Calculated properties

[r2SCAN+rVV10] Pt(MeCp)Me3 adsorbed on a free monolayer of WSe2, coverage 0.66 × 10¹⁴ cm⁻², molecular state: shortest nonbonded H···Se distance between adsorbate H and surface Se = 2.92 Å